| Formula | Symmetry | Functional | Result |
|---|---|---|---|
| HfNb<sub>2</sub>Al<sub>2</sub> | P4/mbm, No. 127 | DFT-r2SCAN | minimum Al–Al interatomic distance 2.51 Å; distance between the nearest niobium and aluminum atoms 2.69 Å; distance between the nearest hafnium and aluminum atoms 2.85 Å |
| Mg5Rh6Te | Cmmm | DFT-r2SCAN | hyperbolic bandwidth 0.00 eV; mean imaginary part of the interband dielectric function from 800 to 2500 nm 29 |
| LaCeH<sub>4</sub> | P4/mmm, No. 123 | DFT-r2SCAN | La 5d orbital occupancy per atom 2.0; occupied La 5d band centre relative to E<sub>F</sub> -2.76 eV; La 4f orbital occupancy per atom 0.1; occupied La 4f band centre relative to E<sub>F</sub> -2.83 eV; Ce 5d orbital occupancy per atom 2.0; occupied Ce 5d band centre relative to E<sub>F</sub> -2.83 eV |
| CoPdIn2 | P4/mmm | r2SCAN+SOC | Co orbital moment for magnetization along the c axis 0.053 μB; Pd orbital moment for magnetization along the c axis 0.000 μB; m<sub>orb</sub>(Co) for M ∥ a 0.071 μB; m<sub>orb</sub>(Pd) for M ∥ a 0.003 μB |